According to TASK on r2SCAN geometries, the P63mc phase of ZnO incorporating 1.2×10²¹ Ti atoms per cm³ in place of 2.78% of its Zn atoms (regularly spaced neutral dopants, constrained to the pristine r2SCAN cell, no SO coupling) (remark: the same calculation in HSE06 missed its lab check; dopant states pin the Fermi level, so the carrier count is an estimate) has a calculated change in the gap between the host-like VBM and CBM on doping of -0.059 eV. According to r2SCAN, heavily doped GaAs (F-43m) with 1.56% substitution of As by Te ([Te] = 3.4×10²⁰ cm⁻³) (regularly spaced neutral dopants, constrained to the pristine r2SCAN cell, no SO coupling) (remark: the same calculation in HSE06 missed its lab check) has a calculated change in the gap between the host-like VBM and CBM on doping of 0.013 eV. According to TASK on r2SCAN geometries, SiC (polytype 3C, space group F-43m, dopant Bi, Si-site dopant occupancy 3.12%, concentration 1.5×10²¹ cm⁻³) (regularly spaced neutral dopants, constrained to the pristine r2SCAN cell, no SO coupling) (remark: the same calculation in HSE06 missed its lab check) has a calculated change in the gap between the host-like VBM and CBM on doping of -0.004 eV. According to r2SCAN, InAs (F-43m) with 6.25% of the In atoms replaced by Sn (1.1×10²¹ cm⁻³) (neutral dopant repeated periodically, cell clamped at the dopant-free r2SCAN+rVV10 lattice, SO coupling ignored) (remark: the same calculation in HSE06 missed its lab check) has a calculated change in the gap between the host-like VBM and CBM on doping of -0.088 eV. According to TASK on r2SCAN geometries, InGaZnO4 (R3m) doped with tungsten to 7.7×10²⁰ atoms/cm³ (6.25% of the indium sites) (crystal with Ga and Zn in separate layers, periodic array of neutral dopants, at the undoped r2SCAN lattice, site symmetry 3m, no spin-orbit coupling) (remark: the same calculation in HSE06 missed its lab check; dopant states pin the Fermi level, so the carrier count is an estimate) has a calculated change in the gap between the host-like VBM and CBM on doping of 0.011 eV. At the LAK on r2SCAN geometries level, ZnO (P63mc) with Ti on 2.08% of the Zn sites (8.8×10²⁰ cm⁻³) (periodic array of neutral dopants, at the undoped r2SCAN lattice, no spin-orbit coupling) (remark: the same calculation in HSE06 missed its lab check) shows a calculated change in the gap between the host-like VBM and CBM on doping of 0.004 eV. According to TASK on r2SCAN geometries, GaAs (F-43m) with 6.25% of the Ga atoms replaced by B (1.4×10²¹ cm⁻³) (regularly spaced neutral dopants, constrained to the pristine r2SCAN cell, no SO coupling) (remark: the same calculation in HSE06 missed its lab check) has a calculated change in the gap between the host-like VBM and CBM on doping of -0.195 eV. At the HSE06 on r2SCAN geometries level, P63mc 4H-SiC with 1.56% substitution of C by Al (7.6×10²⁰ cm⁻³) (ordered neutral h-site dopants, 4 Si neighbors, undoped-host lattice (r2SCAN), site sym. 3m, w/o SOC) (remark: not checked against measurements; another form is close in energy, and other methods may prefer it) shows a calculated change in the gap between the host-like VBM and CBM on doping of 0.114 eV. According to TASK on r2SCAN geometries, heavily doped InP (F-43m) with 1.56% substitution of P by Se ([Se] = 3.1×10²⁰ cm⁻³) (neutral dopant repeated periodically, cell clamped at the dopant-free r2SCAN+rVV10 lattice, SO coupling ignored) (remark: the same calculation in HSE06 missed its lab check) has a calculated change in the gap between the host-like VBM and CBM on doping of -0.031 eV. According to LAK on r2SCAN geometries, Ge (Fd-3m) with P on 3.12% of the Ge sites (1.4×10²¹ cm⁻³) (periodic array of neutral dopants, at the undoped r2SCAN lattice, no spin-orbit coupling, conduction band edge taken at L) (remark: the same calculation in HSE06 missed its lab check) has a calculated change in the gap between the host-like VBM and CBM on doping of -0.043 eV. According to TASK on r2SCAN geometries, GaAs (F-43m) with 6.25% of the As atoms replaced by Si (1.4×10²¹ cm⁻³) (regularly spaced neutral dopants, constrained to the pristine r2SCAN cell, no SO coupling) (remark: the same calculation in HSE06 missed its lab check) has a calculated change in the gap between the host-like VBM and CBM on doping of 0.019 eV. According to HSE06 on r2SCAN geometries, aluminum-doped 4H-SiC (P6_3mc) containing 1.0×10²¹ cm⁻³ of substitutional Al_Si (2.08% of that sublattice) (ordered neutral h-site dopants, 4 C neighbors, undoped-host lattice (r2SCAN), site sym. 3m, w/o SOC) (remark: this method missed its lab check; another form is close in energy, and other methods may prefer it) has a calculated change in the gap between the host-like VBM and CBM on doping of -0.063 eV. At the HSE06 on r2SCAN geometries level, SiGe (F-43m) with 6.25% of the Ge atoms replaced by Al (1.5×10²¹ cm⁻³) (ordered alloy, neutral dopants in a periodic supercell, undoped r2SCAN lattice parameters, without SOC) (remark: this method missed its lab check) shows a calculated change in the gap between the host-like VBM and CBM on doping of -0.096 eV. At the HSE06 on r2SCAN geometries level, SiGe (F-43m) with Tl on 3.12% of the Ge sites (7.3×10²⁰ cm⁻³) (ordered alloy, periodic array of neutral dopants, at the undoped r2SCAN lattice, no spin-orbit coupling) (remark: this method missed its lab check) shows a calculated change in the gap between the host-like VBM and CBM on doping of -0.160 eV. At the LAK on r2SCAN geometries level, GaN (P63mc) with Zn on 6.25% of the Ga sites (2.7×10²¹ cm⁻³) (periodic array of neutral dopants, at the undoped r2SCAN lattice, no spin-orbit coupling) (remark: the same calculation in HSE06 missed its lab check) shows a calculated change in the gap between the host-like VBM and CBM on doping of -0.154 eV. At the r2SCAN level, 3C-SiC (F-43m) with Sb on 0.926% of the C sites (4.5×10²⁰ cm⁻³) (periodic array of neutral dopants, at the undoped r2SCAN lattice, no spin-orbit coupling) (remark: the same calculation in HSE06 missed its lab check) shows a calculated change in the gap between the host-like VBM and CBM on doping of -0.194 eV. According to r2SCAN, the P63mc phase of GaN incorporating 2.7×10²¹ Ge atoms per cm³ in place of 6.25% of its Ga atoms (regularly spaced neutral dopants, constrained to the pristine r2SCAN cell, no SO coupling) (remark: the same calculation in HSE06 missed its lab check) has a calculated change in the gap between the host-like VBM and CBM on doping of -0.189 eV. According to LAK on r2SCAN geometries, heavily doped InP (F-43m) with 1.56% substitution of P by Bi ([Bi] = 3.1×10²⁰ cm⁻³) (neutral dopant repeated periodically, cell clamped at the dopant-free r2SCAN+rVV10 lattice, SO coupling ignored) (remark: the same calculation in HSE06 missed its lab check) has a calculated change in the gap between the host-like VBM and CBM on doping of -0.105 eV. According to HSE06 on r2SCAN geometries, In2O3:Ta (Ia-3, 6.25% of In sites, [Ta] = 1.9×10²¹ cm⁻³) (neutral dopants periodically arranged on sites of symmetry 2 with 6-fold oxygen coordination, undoped lattice constants from r2SCAN, SOC omitted) (remark: this method missed its lab check; another form is close in energy, and other methods may prefer it) has a calculated change in the gap between the host-like VBM and CBM on doping of -0.105 eV. According to TASK on r2SCAN geometries, heavily doped GaAs (F-43m) with 3.12% substitution of Ga by Sn ([Sn] = 6.9×10²⁰ cm⁻³) (regularly spaced neutral dopants, constrained to the pristine r2SCAN cell, no SO coupling) (remark: the same calculation in HSE06 missed its lab check) has a calculated change in the gap between the host-like VBM and CBM on doping of -0.082 eV. At the LAK on r2SCAN geometries level, InGaZnO4 (R3m) with Tl on 11.1% of the Ga sites (1.4×10²¹ cm⁻³) (crystal with Ga and Zn in separate layers, periodic array of neutral dopants, at the undoped r2SCAN lattice, no spin-orbit coupling) (remark: the same calculation in HSE06 missed its lab check) shows a calculated change in the gap between the host-like VBM and CBM on doping of -0.206 eV. According to HSE06 on r2SCAN geometries, ZnO (P63mc) with Mo on 6.25% of the Zn sites (2.6×10²¹ cm⁻³) (periodic array of neutral dopants, at the undoped r2SCAN lattice, no spin-orbit coupling) (remark: this method missed its lab check; its carriers are neither clearly free nor bound) has a calculated change in the gap between the host-like VBM and CBM on doping of -0.180 eV. At the TASK on r2SCAN geometries level, the 3C polytype of SiC (F-43m) in which arsenic substitutes for 1.56% of the carbon atoms (7.6×10²⁰ dopants per cm³) (regularly spaced neutral dopants, constrained to the pristine r2SCAN cell, no SO coupling) (remark: the same calculation in HSE06 missed its lab check) shows a calculated change in the gap between the host-like VBM and CBM on doping of -0.107 eV. According to HSE06 on r2SCAN geometries, heavily doped SiGe (F-43m) with 1.56% substitution of Si by Sn ([Sn] = 3.7×10²⁰ cm⁻³) (ordered alloy, neutral dopants in a periodic supercell, undoped r2SCAN lattice parameters, without SOC) (remark: this method missed its lab check) has a calculated change in the gap between the host-like VBM and CBM on doping of -0.019 eV. At the LAK on r2SCAN geometries level, InGaZnO4 (R3m) doped with tin to 7.7×10²⁰ atoms/cm³ (6.25% of the zinc sites) (layered Ga/Zn ordering, periodically repeated neutral impurities, r2SCAN lattice of the pure host crystal, spin-orbit coupling not included) (remark: not checked against measurements; its carriers just fill a band of the ordered array, and might be free in a random alloy) shows a calculated change in the gap between the host-like VBM and CBM on doping of -0.091 eV. According to TASK on r2SCAN geometries, Al-substituted Si3Ge (P-4m2, 2.08% of Si atoms replaced, dopant density 7.5×10²⁰ cm⁻³) (ordered alloy, periodic array of neutral dopants, site beside 2 Si and 2 Ge, at the undoped r2SCAN lattice, site symmetry mm2, no spin-orbit coupling) (remark: the same calculation in HSE06 missed its lab check; another form is close in energy, and other methods may prefer it) has a calculated change in the gap between the host-like VBM and CBM on doping of -0.050 eV. At the r2SCAN level, aluminum-doped 4H-SiC (P6_3mc) containing 1.3×10²¹ cm⁻³ of substitutional Al_Si (2.78% of that sublattice) (ordered neutral h-site dopants, 4 C neighbors, undoped-host lattice (r2SCAN), site sym. 3m, w/o SOC) (remark: the same calculation in HSE06 missed its lab check; another form is close in energy, and other methods may prefer it) shows a calculated change in the gap between the host-like VBM and CBM on doping of -0.036 eV. According to r2SCAN, phosphorus-doped 4H-SiC (P6_3mc) containing 1.0×10²¹ cm⁻³ of substitutional P_C (2.08% of that sublattice) (ordered neutral h-site dopants, 4 Si neighbors, undoped-host lattice (r2SCAN), site sym. 3m, w/o SOC) (remark: the same calculation in HSE06 missed its lab check; another form is close in energy, and other methods may prefer it) has a calculated change in the gap between the host-like VBM and CBM on doping of -0.087 eV. At the HSE06 on r2SCAN geometries level, the P63mc phase of ZnO incorporating 2.6×10²¹ Ti atoms per cm³ in place of 6.25% of its Zn atoms (regularly spaced neutral dopants, constrained to the pristine r2SCAN cell, no SO coupling) (remark: this method missed its lab check) shows a calculated change in the gap between the host-like VBM and CBM on doping of -0.170 eV. According to TASK on r2SCAN+rVV10 geometries, 2H-MoSe2:V (P63/mmc, 12.5% Mo-site substitution, [V] = 2.0×10²¹ cm⁻³) (non-SOC calculation, bulk layered phase, ordered array of charge-neutral dopants, undoped lattice constants from r2SCAN+rVV10) (remark: the same calculation in HSE06 missed its lab check) has a calculated change in the gap between the host-like VBM and CBM on doping of -0.152 eV. According to TASK on r2SCAN geometries, Ge:Sn (Fd-3m, [Sn] = 8.1×10²⁰ cm⁻³, 1.85% of Ge sites) (periodic charge-neutral doping, pristine r2SCAN lattice constants, SOC not included, using the L-valley conduction band edge) (remark: the same calculation in HSE06 missed its lab check; other states lie between the host-like edges; the band edge that is followed isn't the host's outermost in this method) has a calculated change in the gap between the host-like VBM and CBM on doping of -0.012 eV. At the r2SCAN level, β-Ga2O3 (C2/m) containing Zr_Ga defects at 9.5×10²⁰ cm⁻³ (2.5% of all Ga sites) (dopants: neutral and periodic, site neighbors: 6 O, lattice: undoped r2SCAN, SOC: off) (remark: the same calculation in HSE06 missed its lab check) shows a calculated change in the gap between the host-like VBM and CBM on doping of 0.080 eV.